First-principles data

C3H11Br3InNSi (P21/c)
functional: r²SCAN+rVV10 shifted to the HSE06 gap
refractive index for 589 nm light polarised at an angle of 35° to the a-axis: 1.70
principal refractive index at 589 nm (axis inclined 51° to c): 1.74
refractive index nb at 589 nm: 1.75

Cl2CsF2Rb (No. 107)
functional: HSE06 hybrid DFT
computed Eg: 4.66 eV

Y6BiSb3Se2 (C2/m)
functional: r²SCAN+rVV10
average QTAIM charge of Y: 1.72 e
average QTAIM charge of Bi: -1.72 e
average QTAIM charge of Sb: -1.83 e
average QTAIM charge of Se: -1.57 e

CoNi5 (P4/mmm)
functional: r2SCAN meta-GGA
bandwidth of hyperbolic dispersion: 0.00 eV
average interband dielectric loss factor ε″ over the 800–2500 nm band: 33

AlVWO6 (P-31c)
functional: r²SCAN+U
nearest-neighbour Al–O distance: 1.90 Å
nearest-neighbour W–O distance: 1.92 Å
nearest-neighbour V–O distance: 2.05 Å

Mg2Pt3Zn (P-3m1)
functional: r2SCAN meta-GGA
bandwidth of hyperbolic dispersion: 0.00 eV
average interband dielectric loss factor ε″ over the 800–2500 nm band: 20

Ir3MgW2 (No. 123)
functional: r2SCAN meta-GGA
unscreened free-electron (Drude) plasma energy: 6.45 eV
minimum principal-axis bare plasma energy ħω_p,min: 5.79 eV
lowest plasmon excitation energy: 15.37 eV
solar-weighted absorptance of an optically thick sample: 38 %
visible light transmittance of a 10 nm film: 14 %
bandwidth of hyperbolic dispersion: 0.00 eV

Hf3Ni2Cu4 (P-62m)
functional: r2SCAN meta-GGA
unscreened free-electron (Drude) plasma energy: 3.85 eV
minimum principal-axis bare plasma energy ħω_p,min: 2.81 eV
lowest plasmon excitation energy: 14.31 eV
Q_LSP (−ε′/ε″) at 633 nm: 0.02
solar-weighted absorptance of an optically thick sample: 39 %
visible light transmittance of a 10 nm film: 27 %